DFT results

Task: estimate the PET-OMat-S (machine-learned potential) result for NbPd4 in I4/m.
Answer: shear modulus (Hill average) 63.70 GPa, Young's modulus (Hill average) 171.5 GPa, elastic constant C11 252.6 GPa, elastic constant C12 132.8 GPa, elastic constant C13 166.2 GPa and elastic constant C33 236.6 GPa

Q: What does r²SCAN give for rhombohedral In₃Al₂NP₄ in R3m, no. 160?
A: The volume is 21.4 Å³ per atom.